## w-AlN, Hf(Al)–Sc(Al), charge 0, spin 1/2, about C1 symmetry, nucleus: Al with 4 N at 1.88 to 1.89 Å, 5.4 Å from the atom with the most spin
r²SCAN on HSE06 geometries results
remark: the isotropic part lacks core polarization
²⁷Al Fermi contact coupling A_iso: 20.3 MHz
²⁷Al dipolar hyperfine coupling b (A∥ = a_iso + 2b): 0.90 MHz

## corundum (Al2O3), point defect Na(Al), charge -1, spin 1/2, about C1 symmetry, nucleus: Al with 6 O at 1.84 to 2.01 Å, 1.87 Å from the atom with the most spin
r²SCAN on HSE06 geometries results
remark: the isotropic part lacks core polarization
²⁷Al Fermi contact coupling A_iso: -16.6 MHz
²⁷Al dipolar hyperfine coupling b (A∥ = a_iso + 2b): 0.85 MHz

## HfO2 in Pca21, No. 29, Al(Hf)–F(O), charge -1, spin 1/2, on the O site with 3 Hf at a mean 2.10 Å, about C1 symmetry, nucleus: Al with 5 O at 1.89 to 2.00 Å and 1 F at 1.94 Å, part of the defect, 3.94 Å from the atom with the most spin
DD-PBE0 on HSE06 geometries results
remark: this charge is never the stable one; the electron may be partly the host's own; the isotropic part lacks core polarization
²⁷Al Fermi contact coupling A_iso: -1.16 MHz
²⁷Al dipolar hyperfine coupling b (A∥ = a_iso + 2b): -0.35 MHz

## bixbyite In2O3 in Ia-3, Al on In's site next to Al on In's site, charge +1, spin 1/2, on the In site with 6 O at a mean 2.18 Å and the In site with 6 O at a mean 2.19 Å, about C1 symmetry, nucleus: Al with 6 O at 1.88 to 2.13 Å, part of the defect, 1.88 Å from the atom with the most spin
DD-PBE0 on HSE06 geometries results
remark: the isotropic part lacks core polarization
²⁷Al Fermi contact coupling A_iso: -26.6 MHz
²⁷Al dipolar hyperfine coupling b (A∥ = a_iso + 2b): 1.02 MHz